Calculated properties

compound  case  theory  remark  work function [eV]
WAsBr  free-standing 2D crystal, -1% in-plane biaxial strain  DFT (PBEsol)  -  4.5
Nb2Se2STe  free-standing 2D crystal, uniaxially strained in-plane by +1%, normal to a shortest lattice vector  DFT (PBEsol)  doubtful  5.3